Simulation summary

formula; symmetry; system; method; theoretical band gap [eV]
tetragonal VPd2Au; P4/mmm, no. 123; uniaxial [100] strain of +1.5%, laterally clamped; GGA-PBEsol; 0.00
GaAsSiTe; P3m1; -; evGW@r²SCAN; 1.03
Zr2SSe3; P1; -; HSEsol+SOC; 0.89
monoclinic Ag2GaBTe2Se2; C2, no. 5; -; r2SCAN meta-GGA; 1.21